- MgSnSi2O6, sheet: HSE06+D3 lattice constant a 4.744 Å, mean distance to the nearest neighbour 1.823 Å, height between the outermost atoms 3.582 Å
- InIrPdCa2 (Pmmm), 1/1 superlattice: DFT (PBEsol) calculated band gap 0.00 eV
- Zn2C (Fm-3m): HSE06 hybrid DFT onset of strong absorption (10 per μm) 2.293 eV, reflectance at 589 nm 31.06 %, extinction coefficient at 589 nm 0.372, refractive index at 193 nm 2.559, extinction coefficient at 193 nm 2.406
- Fe2NiCo (Imm2): PET-OMat-S (machine-learned potential) volume 10.6 Å³ per atom
- ZnMgSrBaSi2 (Pmm2), 1/1 superlattice: MN15-L (remark: doubtful) refractive index at 589 nm 3.956
- AuPdTi (Cmmm), 1/1 superlattice: DFT (PBEsol) density 12.35 g/cm³, mean distance to the nearest neighbour 2.716 Å, lattice constant a 4.722 Å, lattice constant b 8.479 Å, lattice constant c 4.719 Å, mean distance from Au to its 10 nearest neighbours 2.773 Å
- NiTa (Pmma): DFT (PBEsol) volume 13.9 Å³ per atom
- VGd2AsO8 (Pmma), 2/2 superlattice: HSE06 hybrid DFT (remark: doubtful) hole mass (harmonic mean over directions) 1.682 m_e
- ZnMgC2N4 (R-3m), 2/2 superlattice: HSE06 hybrid DFT volume 10.8 Å³ per atom
- Co4ZrMg (F-43m): DFT-LDA net moment 0.12 μB per atom
- SiP, sheet, two layers, turned 180°, P over a hollow: r2SCAN meta-GGA ionization potential 5.75 eV
- Ca2La2Zn2Al (R-3m), 2 + 2 superlattice: HISS density of states within about 0.4 eV of the Fermi level 0.835 states/eV per atom
- dimolybdenum carbide (P-3m1): DFT (PBEsol) volume 12.3 Å³ per atom
- CrInFCl2 (P4/mmm): DFT (PBEsol) bulk modulus 53 GPa
- CuAlPd2 (Pmma), 2/2 superlattice: HSE06 hybrid DFT calculated band gap 0.00 eV
- AlTiZrHfN (Amm2), 1/1 superlattice: HISS density of states within about 0.4 eV of the Fermi level 0.368 states/eV per atom
- Pt2Co (I4/mmm): MS-B86bl density of states within about 0.4 eV of the Fermi level 0.854 states/eV per atom, spin polarisation near the Fermi level -15.17 %, largest spin moment on one atom 2.128 μB
- Cu2CoTa (Pmmn): DFT (PBEsol) volume 12.5 Å³ per atom
- BiHfSb (P4/nmm), 1/1 superlattice: r2SCAN meta-GGA energy of formation -0.19 eV per atom
- PtIrW2 (P2/m), 2/2 superlattice: r2SCAN-L density of states within about 0.4 eV of the Fermi level 0.528 states/eV per atom
- InCo2Mg (P4/mmm): MACE-MPA-0 (machine-learned potential) energy of formation 0.11 eV per atom
- Co3NiSr4 (Pmm2): MACE-MPA-0 (machine-learned potential) elastic Debye temperature 212.0 K
- SnGeTe2, sheet: DFT (PBEsol) (remark: doubtful) electron affinity 4.43 eV
- Ni4MoV (Pmmm), 1/1 superlattice: r2SCAN+rVV10 density of states within about 0.4 eV of the Fermi level 0.748 states/eV per atom